Simulation summary

- hydrogenation of the surface acac ligand to Hacac* by HCOOH*, leaving HCOO*, on Ru(0001), Hacac: acetylacetone (enol), acac: acetylacetonate: harmonic transition-state theory on rev-vdW-DF2 (remark: this method missed its lab check on barriers) log10 of the forward rate constant in s⁻¹ at 200 °C, per site at unit coverages 13.0, log10 of the forward rate constant in s⁻¹ at 300 °C, per site at unit coverages 13.1, log10 of the forward rate constant in s⁻¹ at 400 °C, per site at unit coverages 13.0, log10 of the backward rate constant in site⁻¹ s⁻¹ at 300 °C and unit coverages 9.5